Computed values

IrAl(001)/PbZr0.5Ti0.5O3(001)/IrAl(001) capacitor (P4mm film, Ir-terminated electrodes) under short-circuit boundary conditions, 16 cation planes thick, ending in (Zr,Ti)O2 below and PbO above, ordered alloy, CsCl-type IrAl strained to fit the film, abrupt single-domain model, at the top electrode by PBEsol with a finer k-mesh on r2SCAN+rVV10 geometries (remark: the same calculation in r2SCAN+rVV10 missed its lab check; the electrode is strained by up to 5.7%; sensitive to the k-mesh; carriers spilled into the film in r2SCAN+rVV10, so barriers and fields reflect a pinned band edge, not the interface; includes any change in the interface's bonding) → switching-induced shift of the electron injection barrier (P away from minus toward the electrode) 0.15 eV
hydroxylated α-Al2O3(0001) surface bearing 15.3 bridging OH per nm², reaction O-SiHCl2* + H2O → O-SiHCl(OH)* + HCl (co-reactant's ligand exchange; following O-H* + SiHCl3 → O-SiHCl2* + HCl; the grafted Si is bonded to one O of the surface), cell area 1.37 nm² by transition-state theory on rev-vdW-DF2//r2SCAN+rVV10 (remark: r2SCAN+rVV10 missed its lab check on barriers) → log10 k for the surface reaction of the adsorbed reactant (k in s⁻¹, 300 °C) 7.4, log10 k for the surface reaction of the adsorbed reactant (k in s⁻¹, 400 °C) 8.1
Mo(CH2CHCH2)Cp(CO)2 adsorbed on Mo(110) precovered with 9.1 CO per nm², supercell area of 1.75 nm² by r2SCAN+rVV10//rev-vdW-DF2 (remark: the same calculation in rev-vdW-DF2 missed its lab check on clean surfaces) → E_ads (negative if bound) -3.39 eV
Ni solute atom at a CSL interface of Cu(111) and Ti(0001), 1 solute per 0.66 nm², 4:3 surface unit cell match, twist angle 30°, Ti strain -0.6% and -0.6% by RPBE (remark: the same calculation in r2SCAN missed its lab check; an idealized interface, with no sites tried inside the Ti; the conductor would break within itself first) → Δ(2γ_int) per solute atom in the Rice-Wang model, solute on the Cu fracture surface (negative = embrittling) 0.30 eV